Calculated properties

r2SCAN+rVV10 run on Te1 Zn1 (space group F4̄3m), Asᵢ center finished: Bader charge of the As atom in charge state +1 = -0.15 e, Bader charge of the As atom in charge state -1 = -0.59 e